Computed values

compound & case & method & remark & formation energy (against CH4(g) and H2(g)) [eV] & change in adsorption energy from the clean surface (positive if weaker) [eV] \\
\hline
CH3C(C)CH adsorbed on Ru(0001) precovered with 9.8 O per nm² & 1.02 nm² cell & rev-vdW-DF2 & this method missed its lab check on clean surfaces & 3.85 & 0.95 \\